Simulation summary

According to RPBE on r2SCAN geometries, Ir migration by the vacancy mechanism in RhSi in Pnma (starting from Ir on Si's site and a vacancy of Si, whose lowest pair has Ir moved to Rh's site, axes b < a < c) (remark: the same calculation in r2SCAN missed its lab check; may not be converged with the cell's size) has an activation energy of diffusion at a fixed vacancy concentration of 0.18 eV.